Q: What does DFT (r2SCAN) give for Al10Ga3ScZnZr (No. 99)?
A: The magnetic moment is 0.0 μB per atom.

Task: estimate the DFT (r2SCAN) result for Ba3O9Y4 (No. 167).
Answer: magnetic moment 0.0 μB per atom

Q: What does hybrid DFT (HSE06) give for AcBiO4 (No. 36)?
A: The magnetic moment is 0.0 μB per atom.

Q: What does DFT (r2SCAN) give for Ag3S4Ta (No. 215)?
A: The magnetic moment is 0.0 μB per atom.

Task: estimate the DFT (r2SCAN) result for wurtzite CdTe (P63mc).
Answer: magnetic moment 0.0 μB per atom

Q: What does HSE06+D3 give for ISbZn2 (No. 122)?
A: The magnetic moment is 0.0 μB per atom.

Q: What does DFT (r2SCAN) give for S3V (No. 58)?
A: The magnetic moment is 0.0 μB per atom.

Task: estimate the r2SCAN+rVV10 result for Nb6InAs (F4132).
Answer: magnetic moment 0.0 μB per atom

Q: What does DFT (r2SCAN) give for Li2S3Ti (No. 15)?
A: The magnetic moment is 0.0 μB per atom.

Task: estimate the DFT (r2SCAN) result for MoTc2Ga (P42/mmc).
Answer: magnetic moment 0.0 μB per atom

Q: What does DFT (r2SCAN) give for HgO6SbSr2 (No. 225)?
A: The magnetic moment is 0.0 μB per atom.

Task: estimate the r2SCAN+rVV10 result for Ba4Zn4Sn19 (I-43m).
Answer: magnetic moment 0.0 μB per atom

Q: What does r2SCAN+rVV10 give for CdHgZn (No. 156)?
A: The magnetic moment is 0.0 μB per atom.

Task: estimate the vdW-DF3-opt2 result for GaSiAsSe (P-6m2).
Answer: magnetic moment 0.0 μB per atom

Task: estimate the r2SCAN+rVV10 result for As3Ga7GeS4 (No. 160).
Answer: magnetic moment 0.0 μB per atom

Q: What does DFT-PBEsol give for Bi4SY5 (No. 166)?
A: The magnetic moment is 0.0 μB per atom.

Task: estimate the rev-vdW-DF2 result for Hf2N2O2Sr (No. 166).
Answer: magnetic moment 0.0 μB per atom

Task: estimate the DFT (r2SCAN) result for zeta-C3V4.
Answer: magnetic moment 0.0 μB per atom

Task: estimate the DFT (r2SCAN) result for Si3Se5S (P42/m).
Answer: magnetic moment 0.0 μB per atom

Task: estimate the r2SCAN+rVV10 result for Zn2TiSnN4 (Pmn21).
Answer: magnetic moment 0.0 μB per atom

Q: What does r2SCANh give for ZnBe(CN2)2 (I-42d)?
A: The magnetic moment is 0.0 μB per atom.

Task: estimate the hybrid DFT (HSE06) result for monoclinic yttrium orthoniobate.
Answer: magnetic moment 0.0 μB per atom

Task: estimate the DFT (r2SCAN) result for Ti4Pd5Sb5 (I-4).
Answer: magnetic moment 0.0 μB per atom

Task: estimate the HSEsol result for CsHSi8 (No. 11).
Answer: magnetic moment 0.0 μB per atom

Q: What does HSE06+D3 give for CdIn2P4Sn (No. 82)?
A: The magnetic moment is 0.0 μB per atom.

Q: What does r2SCAN+rVV10 give for Rb5SnP3 (P21/c)?
A: The magnetic moment is 0.0 μB per atom.

Q: What does hybrid DFT (HSE06) give for Zn2P2O7 (P1)?
A: The magnetic moment is 0.0 μB per atom.

Task: estimate the r2SCAN+rVV10 result for RbSb9SnSr10 (No. 9).
Answer: magnetic moment 0.0 μB per atom

Task: estimate the DFT (r2SCAN) result for Sr6La2Al5Ta3O24 (R-3m).
Answer: magnetic moment 0.0 μB per atom

Q: What does DFT (r2SCAN) give for Au2LaSi2 (No. 139)?
A: The magnetic moment is 0.0 μB per atom.

Task: estimate the r2SCAN+rVV10 result for As4BeCd (No. 22).
Answer: magnetic moment 0.0 μB per atom

Q: What does DFT (r2SCAN) give for Sc4ZrP5 (P63/mmc)?
A: The magnetic moment is 0.0 μB per atom.